First-principles data

At the r2SCAN meta-GGA level, the (100) face of GaPd2SiSr [No. 129] (d_slab = 6.4 Å) shows an average nearest-neighbor distance ⟨d_NN⟩ of 2.592 angstrom, a slab thickness d between the centres of the outermost atoms of 4.470 angstrom and a shortest interatomic contact of 2.357 angstrom. According to r2SCAN meta-GGA, the (10-10) face of CaCd2 [No. 194] (d_slab = 5.1 Å) has an average nearest-neighbor distance ⟨d_NN⟩ of 3.063 angstrom, a slab thickness d between the centres of the outermost atoms of 3.969 angstrom and a shortest interatomic contact of 2.863 angstrom. According to r2SCAN+D3(BJ), a 2D sheet of UB2O6 (uranyl metaborate) [No. 15] (number of layers: 1) has an average nearest-neighbor distance ⟨d_NN⟩ of 1.479 angstrom, a height difference Δz between the highest and lowest atoms of 3.514 angstrom, an a of 4.213 angstrom and a b lattice parameter of 12.64 angstrom. At the r2SCAN meta-GGA level, the (100) surface of BaPtSi3 [I4mm] (11.0 Å film) shows an average nearest-neighbor distance ⟨d_NN⟩ of 2.620 angstrom, a slab thickness d between the centres of the outermost atoms of 9.177 angstrom and a shortest interatomic contact of 2.353 angstrom. According to r2SCAN meta-GGA, the (010) face of Cd2Hg3STe4 [No. 8] (d_slab = 6.8 Å) has an average nearest-neighbor distance ⟨d_NN⟩ of 2.689 angstrom, a slab thickness d between the centres of the outermost atoms of 5.115 angstrom and a shortest interatomic contact of 2.486 angstrom. According to r2SCAN meta-GGA, the (100) face of TaW5 [No. 12] (d_slab = 9.5 Å) has an average nearest-neighbor distance ⟨d_NN⟩ of 2.672 angstrom, a slab thickness d between the centres of the outermost atoms of 7.783 angstrom and a shortest interatomic contact of 2.590 angstrom. According to HSE06 hybrid DFT, the (001) face of Y2Se3 (yttrium(III) selenide) [No. 70] (d_slab = 18.1 Å) has an average nearest-neighbor distance ⟨d_NN⟩ of 2.803 angstrom, a slab thickness d between the centres of the outermost atoms of 16.29 angstrom and a shortest interatomic contact of 2.721 angstrom. At the GGA-PBEsol level, a slab model of the (010) surface of MgNi5 (~11 Å thick, outermost Ni replaced by Pd) shows an average nearest-neighbor distance ⟨d_NN⟩ of 2.477 angstrom, a height difference Δz between the highest and lowest atoms of 9.396 angstrom and a distance from a substituent to the closest unsubstituted atom of the slab of 2.620 angstrom. At the r2SCAN meta-GGA level, the (100) face of PdTa [No. 129] (d_slab = 9.8 Å) shows an average nearest-neighbor distance ⟨d_NN⟩ of 2.671 angstrom, a slab thickness d between the centres of the outermost atoms of 8.224 angstrom and a shortest interatomic contact of 2.638 angstrom. At the r2SCAN meta-GGA level, the (001) face of CoMg2Sc2 [No. 139] (d_slab = 10.0 Å) shows an average nearest-neighbor distance ⟨d_NN⟩ of 2.921 angstrom, a slab thickness d between the centres of the outermost atoms of 7.563 angstrom and a shortest interatomic contact of 2.726 angstrom. According to GGA-PBEsol, the (11-20) face of GeSc2Te [No. 160] (d_slab = 9.9 Å) has an average nearest-neighbor distance ⟨d_NN⟩ of 2.687 angstrom, a slab thickness d between the centres of the outermost atoms of 8.237 angstrom and a shortest interatomic contact of 2.555 angstrom. According to r2SCAN meta-GGA, the (100) face of AlCuNb [No. 107] (d_slab = 5.7 Å) has an average nearest-neighbor distance ⟨d_NN⟩ of 2.511 angstrom, a slab thickness d between the centres of the outermost atoms of 4.153 angstrom and a shortest interatomic contact of 2.436 angstrom. At the r2SCAN meta-GGA level, the (010) face of NiRu4 [No. 71] (d_slab = 7.4 Å) shows an average nearest-neighbor distance ⟨d_NN⟩ of 2.519 angstrom, a slab thickness d between the centres of the outermost atoms of 5.415 angstrom and a shortest interatomic contact of 2.481 angstrom. At the HSE06+D3 level, a 2D sheet of Bi2S2Te [No. 160] (2-layer) shows an average nearest-neighbor distance ⟨d_NN⟩ of 2.882 angstrom, a height difference Δz between the highest and lowest atoms of 16.65 angstrom and an average spacing between adjacent layers of 9.873 angstrom. At the r2SCAN meta-GGA level, the (110) face of CuMg3Sc4 [No. 123] (d_slab = 9.2 Å) shows an average nearest-neighbor distance ⟨d_NN⟩ of 2.909 angstrom, a slab thickness d between the centres of the outermost atoms of 7.068 angstrom and a shortest interatomic contact of 2.614 angstrom. At the HSE06 hybrid DFT level, the (100) surface of Cd5S2Se3 [C2] (4.7 Å film) shows an average nearest-neighbor distance ⟨d_NN⟩ of 2.468 angstrom, a slab thickness d between the centres of the outermost atoms of 3.706 angstrom and a shortest interatomic contact of 2.376 angstrom.